{"formula": "monoclinic Na2ZnGeO4", "sg": "Pc", "xc": "PBE", "crystal density [g/cm3]": 3.72, "energy above the convex hull of competing phases [meV per atom]": -21, "cohesive energy Ec [eV per atom]": 4.15}
{"formula": "RuPS", "sg": "P21/c", "xc": "PBE", "crystal density [g/cm3]": 5.98, "energy above the convex hull of competing phases [meV per atom]": 4, "cohesive energy Ec [eV per atom]": 5.03, "measured": "density = 6.04 g/cm³ (arsenopyrite type, 298 K, X-ray density)"}
{"formula": "rhombohedral Cs5K5Te2Se3", "sg": "R3m", "xc": "PBE", "crystal density [g/cm3]": 3.07, "energy above the convex hull of competing phases [meV per atom]": 38, "cohesive energy Ec [eV per atom]": 2.42}
{"formula": "monoclinic titanous chloride", "sg": "Cc", "xc": "r2SCAN+U+rVV10", "crystal density [g/cm3]": 2.75, "energy above the convex hull of competing phases [meV per atom]": 52, "measured": "TiCl3 (hexagonal): density = 2.64 g/cm³ (298 K)"}
{"formula": "tetragonal Mn6Au2Sn", "sg": "P4/mmm", "xc": "r2SCAN", "crystal density [g/cm3]": 9.54, "energy above the convex hull of competing phases [meV per atom]": 35, "cohesive energy Ec [eV per atom]": 3.49, "electronic DOS g(EF) [per eV per atom]": 0.34}
{"formula": "orthorhombic CuHgSeBr", "sg": "Pmma", "xc": "PBE", "crystal density [g/cm3]": 6.41, "energy above the convex hull of competing phases [meV per atom]": 10, "cohesive energy Ec [eV per atom]": 2.21, "measured": "CuHgSeBr (orthorhombic): density = 6.9 g/cm³ (X-ray density from lattice parameters, X-ray diffraction)"}
{"formula": "cubic potassium metatantalate", "sg": "Pm-3m", "xc": "PBE", "crystal density [g/cm3]": 6.83, "energy above the convex hull of competing phases [meV per atom]": -74, "cohesive energy Ec [eV per atom]": 6.33, "measured": "density = 6.97 g/cm³ (perovskite)"}
{"formula": "Np4Se7S3", "sg": "Pm", "xc": "r2SCAN", "crystal density [g/cm3]": 8.41, "energy above the convex hull of competing phases [meV per atom]": 21, "cohesive energy Ec [eV per atom]": 4.63, "electronic DOS g(EF) [per eV per atom]": 0.56}
{"formula": "FeSi4P4", "sg": "P1", "xc": "PBE", "crystal density [g/cm3]": 3.35, "energy above the convex hull of competing phases [meV per atom]": -19, "cohesive energy Ec [eV per atom]": 4.42}
{"formula": "monoclinic PtCrO4", "sg": "P2/m", "xc": "r2SCAN", "crystal density [g/cm3]": 8.50, "energy above the convex hull of competing phases [meV per atom]": 28, "cohesive energy Ec [eV per atom]": 4.80, "electronic DOS g(EF) [per eV per atom]": 0.27}
{"formula": "triclinic CsFeBr4", "sg": "P-1", "xc": "r2SCAN+rVV10", "crystal density [g/cm3]": 4.08, "energy above the convex hull of competing phases [meV per atom]": 15, "cohesive energy Ec [eV per atom]": 3.15}
{"formula": "rhombohedral PbZnF6", "sg": "R-3", "xc": "r2SCAN", "crystal density [g/cm3]": 5.81, "energy above the convex hull of competing phases [meV per atom]": -32, "cohesive energy Ec [eV per atom]": 3.49}
{"formula": "GdTl8Ge", "sg": "Cmcm", "xc": "r2SCAN", "crystal density [g/cm3]": 10.78, "energy above the convex hull of competing phases [meV per atom]": 37, "cohesive energy Ec [eV per atom]": 2.60, "electronic DOS g(EF) [per eV per atom]": 0.48}
{"formula": "hexagonal plumbous bromide", "sg": "P-62m", "xc": "r2SCAN", "crystal density [g/cm3]": 6.83, "cohesive energy Ec [eV per atom]": 2.85, "measured": "PbBr2 (Pnma): density = 6.66 g/cm³, cohesive energy = 166.3 kcal/mol, or 2.404 eV per atom"}
{"formula": "hexagonal V3MoN4", "sg": "P6_3/mmc", "xc": "PBE", "crystal density [g/cm3]": 7.06, "energy above the convex hull of competing phases [meV per atom]": 0, "cohesive energy Ec [eV per atom]": 6.42, "electronic DOS g(EF) [per eV per atom]": 0.20}
{"formula": "Li2ZrV2O5", "sg": "C2/m", "xc": "r2SCAN", "crystal density [g/cm3]": 4.97, "cohesive energy Ec [eV per atom]": 5.92}